According to Ziman's formula (on r2SCAN's electron-phonon coupling, with PBEsol's spin-orbit correction), HfBeB (P$\bar{6}$m2) (spin-orbit: if heavy) has a phonon-limited TCR at 300 K of 0.462 % per K.

At the Ziman's formula (on r2SCAN's electron-phonon coupling, with PBEsol's spin-orbit correction) level, Hf$_{2}$BeB$_{3}$ (Pmm2) shows a phonon-limited TCR at 300 K of 0.479 % per K.

According to Ziman's formula (on r2SCAN's electron-phonon coupling, with PBEsol's spin-orbit correction), TaNbN$_{2}$ (P$\bar{6}$m2) (spin-orbit: if heavy) has a phonon-limited TCR at 300 K of 0.501 % per K.